Relaxed structures from a DFT study of interstitial As at the perfect 60° dislocation in Si (Fd-3m)

They can include metastable forms and reference structures, such as a clean host or a free molecule. Learned potentials proposed many of the starting structures, and made any amorphous part.

The defect in the dipole's cell (AsSi576, charge -1), relaxed in r2SCAN:
577
Lattice="18.2425 -18.9558 -1.0481 21.6862 18.9558 0.6063 0 0 15.3992" pbc="T T T"
Si 23.81 -0.402 -0.187
Si 25.954 0.44 -0.192
Si 17.608 -2.759 -0.064
As 30 -1.843 -0.131
Si 19.831 -16.202 0.009
Si 22.112 -15.408 0.022
Si 20.033 -6.719 0.048
Si 22.239 -5.925 0.045
Si 15.463 -3.596 0.006
Si 22.056 -3.56 -0.039
Si 24.25 -2.747 -0.025
Si 15.549 -15.379 0.067
Si 15.663 -13.043 0.136
Si 22.265 -13.044 0.07
Si 24.534 -12.288 0.11
Si 17.862 -12.23 0.088
Si 17.89 -9.877 0.106
Si 24.561 -9.904 0.106
Si 20.097 -9.08 0.08
Si 13.492 -6.835 0.145
Si 26.767 -6.711 0.113
Si 15.631 -5.949 0.086
Si 28.512 -3.559 0.076
Si 11.295 -3.18 0.141
Si 13.534 -9.152 0.175
Si 26.806 -9.113 0.163
Si 29.01 -5.879 0.171
Si 11.335 -9.885 0.343
Si 10.893 -0.931 0.329
Si 32.123 -2.472 0.374
Si 9.124 -6.144 0.482
Si 38.821 -0.421 0.513
Si 32.504 -0.159 0.459
Si 34.7 0.533 0.517
Si 6.911 -6.788 0.604
Si 9.142 -3.858 0.587
Si 35.033 2.835 0.734
Si 4.999 -2.746 0.755
Si 30.786 3.833 0.909
Si 33.02 6.766 0.881
Si 5.444 -0.41 0.968
Si 7.716 0.313 1.036
Si 1.165 0.412 0.974
Si 30.806 6.116 1.006
Si 29.1 0.819 1.126
Si 8.405 2.623 1.132
Si 28.595 9.862 1.142
Si 28.649 3.084 1.341
Si 10.843 3.296 1.34
Si 10.842 5.75 1.294
Si 26.444 6.804 1.335
Si 13.087 9.069 1.312
Si 26.398 9.124 1.308
Si 24.307 13.065 1.349
Si 17.677 5.915 1.432
Si 24.298 5.929 1.396
Si 13.094 6.642 1.358
Si 19.889 6.71 1.431
Si 19.838 9.074 1.401
Si 15.346 9.865 1.375
Si 22.05 9.876 1.377
Si 22.1 12.236 1.395
Si 15.403 12.259 1.375
Si 17.678 13.025 1.415
Si 24.47 15.417 1.418
Si 15.62 2.729 1.494
Si 22.309 2.748 1.541
Si 17.829 3.55 1.514
Si 24.463 3.576 1.474
Si 17.877 15.392 1.468
Si 20.152 16.19 1.478
Si 13.97 -0.454 1.674
Si 20.526 -0.41 1.725
Si 27.183 -0.316 1.743
Si 16.107 0.392 1.661
Si 22.704 0.405 1.73
Si 18.729 -3.566 1.88
Si 14.365 -2.805 1.925
Si 20.906 -2.76 1.87
Si 16.545 -16.227 1.976
Si 18.776 -15.396 1.951
Si 18.932 -13.036 2.005
Si 21.167 -12.241 1.998
Si 21.206 -9.875 2.007
Si 16.79 -9.093 2.038
Si 23.439 -9.09 2.022
Si 16.726 -6.741 2.013
Si 23.388 -6.713 1.985
Si 18.908 -5.926 1.967
Si 25.611 -5.896 2.023
Si 12.358 -3.909 2.045
Si 25.392 -3.516 1.986
Si 27.598 -2.67 2.02
Si 14.582 -12.253 2.071
Si 14.608 -9.919 2.098
Si 27.966 -9.918 2.107
Si 30.219 -6.612 2.131
Si 12.428 -6.191 2.122
Si 32.526 -5.864 2.237
Si 31.235 0.716 2.243
Si 10.231 -9.166 2.306
Si 10.225 -6.866 2.366
Si 32.779 -3.485 2.361
Si 35.087 -2.752 2.385
Si 8.125 -2.951 2.546
Si 35.562 -0.407 2.452
Si 37.818 0.388 2.47
Si 5.865 -5.966 2.552
Si 5.942 -3.639 2.648
Si 33.973 3.633 2.678
Si 10.846 -0.898 2.773
Si 31.77 2.943 2.772
Si 34.061 5.957 2.779
Si 2.207 -0.397 2.901
Si 4.491 0.406 2.938
Si 8.57 -0.669 2.957
Si 4.961 2.744 2.995
Si 29.714 6.822 2.978
Si 29.693 9.125 3.039
Si 7.305 3.467 3.06
Si 7.42 5.857 3.093
Si 27.553 6.029 3.242
Si 9.708 6.604 3.196
Si 11.961 9.91 3.218
Si 25.311 9.929 3.226
Si 12.149 2.63 3.321
Si 14.286 5.883 3.304
Si 16.521 6.696 3.345
Si 23.193 6.724 3.319
Si 16.483 9.075 3.31
Si 23.138 9.078 3.295
Si 18.724 9.862 3.327
Si 18.781 12.231 3.338
Si 25.346 12.256 3.26
Si 21.023 13.029 3.333
Si 25.561 2.786 3.417
Si 14.394 3.5 3.382
Si 21.174 3.558 3.446
Si 27.655 3.702 3.356
Si 21.007 5.917 3.363
Si 21.215 15.39 3.395
Si 23.453 16.221 3.374
Si 12.685 0.31 3.502
Si 18.99 2.752 3.461
Si 17.212 -0.419 3.629
Si 19.375 0.404 3.621
Si 23.909 -0.39 3.681
Si 26.086 0.475 3.668
Si 22.038 -3.558 3.834
Si 17.615 -2.764 3.796
Si 19.839 -16.193 3.865
Si 15.477 -15.428 3.905
Si 22.116 -15.392 3.874
Si 22.275 -13.027 3.921
Si 17.84 -12.251 3.938
Si 20.089 -9.087 3.931
Si 20.03 -6.723 3.898
Si 15.629 -5.954 3.942
Si 22.238 -5.924 3.898
Si 15.472 -3.599 3.852
Si 29.057 -3.318 3.932
Si 11.216 -2.999 3.852
Si 24.228 -2.744 3.868
Si 15.632 -13.074 3.976
Si 24.546 -12.264 3.959
Si 17.88 -9.891 3.957
Si 24.586 -9.873 3.955
Si 26.841 -9.072 4.012
Si 13.504 -6.872 4.05
Si 26.822 -6.648 3.962
Si 29.074 -5.759 4.024
Si 13.538 -9.182 4.056
Si 11.332 -9.903 4.2
Si 31.509 -2.625 4.176
Si 32.085 -0.292 4.198
Si 9.133 -6.099 4.318
Si 34.428 0.417 4.327
Si 6.921 -6.761 4.445
Si 9.135 -3.8 4.409
Si 38.843 -0.424 4.381
Si 5.025 -2.748 4.622
Si 34.935 2.743 4.566
Si 33.013 6.746 4.741
Si 1.162 0.422 4.825
Si 30.809 3.785 4.774
Si 5.547 -0.422 4.859
Si 30.8 6.082 4.867
Si 7.888 0.291 4.975
Si 8.439 2.628 4.993
Si 28.598 9.887 4.986
Si 10.848 5.754 5.149
Si 26.429 6.847 5.129
Si 26.394 9.158 5.128
Si 10.859 3.303 5.199
Si 24.298 5.936 5.239
Si 13.098 6.643 5.209
Si 13.087 9.068 5.163
Si 15.345 9.868 5.225
Si 22.051 9.875 5.228
Si 22.103 12.236 5.25
Si 15.392 12.263 5.221
Si 24.313 13.061 5.211
Si 15.608 2.73 5.34
Si 28.722 2.975 5.319
Si 24.45 3.581 5.327
Si 17.673 5.912 5.284
Si 19.887 6.708 5.284
Si 19.837 9.073 5.253
Si 17.675 13.023 5.265
Si 17.902 15.388 5.342
Si 24.486 15.416 5.284
Si 20.168 16.189 5.342
Si 22.298 2.754 5.385
Si 17.823 3.545 5.364
Si 13.835 -0.498 5.495
Si 16 0.382 5.495
Si 22.704 0.412 5.548
Si 20.538 -0.41 5.557
Si 18.722 -3.572 5.741
Si 20.894 -2.76 5.731
Si 27.244 -0.321 5.669
Si 16.516 -16.229 5.815
Si 18.758 -15.4 5.797
Si 21.165 -12.239 5.848
Si 23.403 -6.703 5.833
Si 18.912 -5.93 5.819
Si 12.28 -3.74 5.806
Si 25.519 -3.505 5.784
Si 14.361 -2.808 5.761
Si 27.781 -2.642 5.833
Si 18.926 -13.04 5.854
Si 14.591 -12.276 5.926
Si 21.211 -9.871 5.856
Si 16.791 -9.096 5.889
Si 23.448 -9.082 5.872
Si 16.732 -6.742 5.863
Si 12.378 -6.064 5.938
Si 25.638 -5.887 5.87
Si 14.621 -9.951 5.957
Si 27.972 -9.909 5.958
Si 30.223 -6.604 5.978
Si 10.234 -9.146 6.148
Si 32.515 -5.86 6.087
Si 32.634 -3.467 6.122
Si 10.214 -6.844 6.206
Si 34.997 -2.75 6.189
Si 31.38 0.653 6.22
Si 35.477 -0.413 6.251
Si 37.766 0.389 6.29
Si 5.884 -5.96 6.407
Si 8.192 -2.95 6.418
Si 29.097 0.873 6.403
Si 5.993 -3.631 6.51
Si 34.002 3.622 6.538
Si 31.814 2.935 6.64
Si 34.071 5.949 6.633
Si 2.191 -0.394 6.735
Si 4.455 0.419 6.75
Si 4.963 2.751 6.838
Si 29.706 6.845 6.818
Si 8.777 -0.726 6.913
Si 7.307 3.484 6.901
Si 7.422 5.87 6.938
Si 29.696 9.145 6.879
Si 9.709 6.613 7.045
Si 27.579 3.881 7.131
Si 27.502 6.164 7.058
Si 23.144 9.078 7.145
Si 11.961 9.916 7.067
Si 25.328 9.906 7.085
Si 25.366 12.242 7.114
Si 12.152 2.598 7.18
Si 14.392 3.489 7.236
Si 14.282 5.875 7.157
Si 21.014 5.915 7.213
Si 16.517 6.693 7.195
Si 23.201 6.725 7.169
Si 16.479 9.073 7.159
Si 18.72 9.859 7.177
Si 18.773 12.228 7.189
Si 21.016 13.025 7.184
Si 23.444 16.223 7.222
Si 18.99 2.751 7.31
Si 25.562 2.788 7.254
Si 21.176 3.556 7.298
Si 21.214 15.384 7.253
Si 17.206 -0.414 7.442
Si 12.749 0.284 7.425
Si 19.383 0.404 7.449
Si 23.817 -0.4 7.513
Si 25.962 0.436 7.505
Si 17.586 -2.759 7.635
Si 19.831 -16.199 7.71
Si 22.116 -15.4 7.722
Si 20.035 -6.722 7.748
Si 22.245 -5.923 7.745
Si 15.446 -3.598 7.705
Si 22.084 -3.558 7.659
Si 24.297 -2.74 7.676
Si 15.485 -15.432 7.767
Si 15.635 -13.081 7.836
Si 22.276 -13.031 7.77
Si 24.549 -12.267 7.81
Si 17.84 -12.25 7.788
Si 17.883 -9.891 7.806
Si 24.59 -9.872 7.806
Si 20.092 -9.085 7.78
Si 13.488 -6.836 7.844
Si 26.834 -6.641 7.817
Si 15.625 -5.95 7.785
Si 29.084 -3.299 7.836
Si 11.295 -3.18 7.84
Si 13.531 -9.153 7.874
Si 26.846 -9.068 7.864
Si 29.091 -5.752 7.883
Si 11.333 -9.884 8.043
Si 10.895 -0.931 8.03
Si 31.543 -2.633 8.066
Si 9.124 -6.142 8.181
Si 38.81 -0.422 8.213
Si 32.233 -0.321 8.15
Si 34.512 0.398 8.219
Si 6.911 -6.786 8.304
Si 9.142 -3.856 8.287
Si 34.951 2.734 8.432
Si 5.013 -2.747 8.453
Si 30.797 3.835 8.603
Si 33.021 6.766 8.581
Si 5.453 -0.411 8.667
Si 7.722 0.313 8.735
Si 1.16 0.414 8.674
Si 30.807 6.122 8.704
Si 8.409 2.623 8.832
Si 28.594 9.865 8.842
Si 29.051 0.903 8.856
Si 28.641 3.153 9.038
Si 10.845 3.297 9.04
Si 10.843 5.75 8.994
Si 26.438 6.812 9.035
Si 13.086 9.068 9.012
Si 26.396 9.13 9.007
Si 24.31 13.062 9.048
Si 17.676 5.915 9.131
Si 24.296 5.929 9.095
Si 13.095 6.642 9.057
Si 19.889 6.709 9.131
Si 19.839 9.071 9.1
Si 15.342 9.871 9.073
Si 22.052 9.872 9.076
Si 22.103 12.231 9.094
Si 15.386 12.268 9.074
Si 17.665 13.027 9.114
Si 24.488 15.412 9.115
Si 15.619 2.729 9.193
Si 22.305 2.749 9.238
Si 17.827 3.55 9.213
Si 24.46 3.576 9.176
Si 17.834 15.397 9.167
Si 20.13 16.19 9.177
Si 13.969 -0.453 9.373
Si 20.523 -0.409 9.419
Si 16.106 0.393 9.36
Si 22.702 0.407 9.426
Si 20.888 -2.762 9.543
Si 27.18 -0.296 9.46
Si 18.764 -15.397 9.645
Si 18.715 -3.57 9.564
Si 25.518 -3.495 9.635
Si 14.358 -2.805 9.627
Si 16.527 -16.234 9.67
Si 18.929 -13.037 9.701
Si 21.167 -12.237 9.695
Si 21.213 -9.869 9.703
Si 16.785 -9.099 9.735
Si 23.45 -9.079 9.72
Si 16.721 -6.746 9.709
Si 23.406 -6.699 9.68
Si 18.901 -5.929 9.661
Si 25.64 -5.88 9.718
Si 12.353 -3.91 9.747
Si 27.773 -2.613 9.71
Si 14.572 -12.263 9.768
Si 14.603 -9.927 9.795
Si 27.971 -9.915 9.809
Si 30.225 -6.614 9.835
Si 12.427 -6.191 9.822
Si 32.516 -5.868 9.949
Si 10.23 -9.164 10.005
Si 32.625 -3.48 10.024
Si 31.178 0.705 9.983
Si 10.223 -6.864 10.066
Si 34.994 -2.756 10.057
Si 35.511 -0.425 10.142
Si 8.129 -2.951 10.248
Si 37.783 0.384 10.155
Si 5.866 -5.966 10.253
Si 5.947 -3.64 10.35
Si 33.957 3.612 10.375
Si 10.848 -0.899 10.475
Si 31.752 2.935 10.475
Si 34.053 5.943 10.476
Si 2.215 -0.398 10.591
Si 4.497 0.407 10.633
Si 8.572 -0.669 10.657
Si 4.965 2.745 10.692
Si 29.714 6.825 10.678
Si 29.693 9.127 10.737
Si 7.308 3.468 10.758
Si 7.423 5.86 10.791
Si 27.548 6.041 10.94
Si 9.71 6.605 10.895
Si 11.961 9.909 10.918
Si 25.312 9.927 10.929
Si 12.15 2.629 11.021
Si 14.286 5.881 11.003
Si 16.521 6.695 11.042
Si 23.193 6.722 11.019
Si 16.483 9.074 11.005
Si 23.139 9.077 10.995
Si 18.724 9.86 11.023
Si 18.779 12.228 11.032
Si 25.348 12.254 10.961
Si 21.023 13.026 11.027
Si 25.559 2.787 11.119
Si 14.395 3.499 11.082
Si 21.174 3.557 11.146
Si 27.648 3.717 11.07
Si 21.007 5.915 11.062
Si 21.229 15.386 11.072
Si 23.465 16.219 11.061
Si 12.686 0.31 11.203
Si 18.989 2.751 11.159
Si 17.212 -0.42 11.326
Si 19.375 0.404 11.318
Si 23.904 -0.386 11.371
Si 26.084 0.476 11.394
Si 15.472 -3.6 11.549
Si 22.028 -3.561 11.479
Si 17.614 -2.765 11.488
Si 24.214 -2.744 11.478
Si 19.839 -16.193 11.555
Si 15.473 -15.429 11.603
Si 22.116 -15.392 11.567
Si 22.274 -13.028 11.617
Si 17.838 -12.252 11.634
Si 20.088 -9.088 11.625
Si 20.027 -6.724 11.59
Si 15.629 -5.955 11.639
Si 22.233 -5.927 11.585
Si 11.217 -2.999 11.557
Si 15.63 -13.076 11.673
Si 24.546 -12.265 11.655
Si 17.878 -9.892 11.652
Si 24.585 -9.874 11.653
Si 26.84 -9.074 11.713
Si 13.504 -6.873 11.748
Si 26.821 -6.651 11.667
Si 29.074 -5.763 11.727
Si 29.046 -3.321 11.717
Si 13.537 -9.182 11.753
Si 11.332 -9.904 11.897
Si 32.073 -0.3 11.937
Si 9.133 -6.098 12.02
Si 31.5 -2.63 11.967
Si 34.421 0.413 12.035
Si 6.921 -6.762 12.146
Si 9.135 -3.799 12.113
Si 38.846 -0.426 12.052
Si 5.025 -2.748 12.32
Si 34.93 2.74 12.267
Si 33.011 6.745 12.437
Si 1.164 0.421 12.508
Si 30.799 3.781 12.483
Si 5.547 -0.423 12.557
Si 30.799 6.078 12.563
Si 7.888 0.291 12.674
Si 8.439 2.627 12.692
Si 28.598 9.885 12.687
Si 10.848 5.753 12.848
Si 26.431 6.843 12.839
Si 26.396 9.155 12.831
Si 10.859 3.303 12.898
Si 24.298 5.936 12.94
Si 13.099 6.64 12.908
Si 13.089 9.063 12.862
Si 15.347 9.863 12.922
Si 22.051 9.875 12.927
Si 22.103 12.236 12.946
Si 15.395 12.255 12.923
Si 24.313 13.06 12.91
Si 15.609 2.729 13.041
Si 28.716 2.946 13.007
Si 24.451 3.582 13.031
Si 17.673 5.912 12.983
Si 19.888 6.707 12.984
Si 19.837 9.072 12.951
Si 17.677 13.02 12.959
Si 17.915 15.385 12.978
Si 24.486 15.415 12.979
Si 20.178 16.186 13.001
Si 22.3 2.753 13.084
Si 17.825 3.544 13.064
Si 13.838 -0.499 13.196
Si 16.003 0.38 13.195
Si 22.701 0.409 13.247
Si 20.537 -0.411 13.252
Si 18.733 -3.57 13.427
Si 25.35 -3.537 13.414
Si 20.909 -2.761 13.407
Si 27.23 -0.352 13.388
Si 16.532 -16.223 13.507
Si 18.768 -15.4 13.49
Si 18.927 -13.04 13.549
Si 21.163 -12.245 13.545
Si 23.376 -6.724 13.527
Si 18.915 -5.928 13.514
Si 12.286 -3.741 13.508
Si 14.368 -2.809 13.462
Si 27.543 -2.727 13.477
Si 14.599 -12.266 13.623
Si 21.201 -9.88 13.552
Si 16.796 -9.091 13.586
Si 23.434 -9.099 13.568
Si 16.735 -6.738 13.56
Si 12.38 -6.066 13.638
Si 25.598 -5.911 13.558
Si 14.626 -9.943 13.654
Si 27.969 -9.912 13.658
Si 30.23 -6.609 13.674
Si 10.234 -9.149 13.847
Si 32.539 -5.866 13.796
Si 32.813 -3.489 13.788
Si 10.216 -6.846 13.906
Si 35.114 -2.754 13.852
Si 35.532 -0.402 13.937
Si 37.803 0.391 13.973
Si 31.417 0.672 13.956
Si 5.882 -5.961 14.108
Si 8.187 -2.95 14.12
Si 29.121 0.839 14.08
Si 5.987 -3.63 14.212
Si 34.014 3.644 14.238
Si 34.079 5.964 14.329
Si 2.185 -0.393 14.426
Si 4.451 0.418 14.445
Si 31.828 2.959 14.35
Si 4.96 2.749 14.534
Si 29.707 6.84 14.518
Si 8.773 -0.726 14.614
Si 7.305 3.482 14.598
Si 7.419 5.867 14.636
Si 29.697 9.14 14.579
Si 9.709 6.611 14.743
Si 27.596 3.857 14.839
Si 27.509 6.142 14.762
Si 23.143 9.08 14.846
Si 11.965 9.914 14.764
Si 25.328 9.904 14.787
Si 25.364 12.242 14.815
Si 12.152 2.598 14.879
Si 14.392 3.489 14.936
Si 14.283 5.874 14.856
Si 21.015 5.915 14.913
Si 16.518 6.691 14.894
Si 23.202 6.726 14.87
Si 16.481 9.071 14.857
Si 18.72 9.86 14.875
Si 18.777 12.228 14.885
Si 21.017 13.026 14.879
Si 21.205 15.387 14.935
Si 23.437 16.224 14.912
Si 18.993 2.75 15.01
Si 25.567 2.788 14.954
Si 21.179 3.555 14.999
Si 17.211 -0.416 15.143
Si 12.749 0.283 15.124
Si 19.387 0.402 15.15
